| formula | case | functional | remark | reaction energy from separated reactants to separated products [eV] |
|---|---|---|---|---|
| dangling orbital on indium coordinated by two P and one O in the vicinity of the interface that Al<sub>2</sub>O<sub>3</sub> forms with the In-terminated (001) surface of InP | 0.4 Å into the InP from interface 2, the lower cation-terminated (001) face of InP against Al2O3, total charge 0, reaction: In• + H2 → In-H + H | HSE06 hybrid DFT | one path at one site in one model; the released atom ends up bonded, not free; an end point may not be fully relaxed; may include a change elsewhere in the stack; not checked against measurements | 1.87 |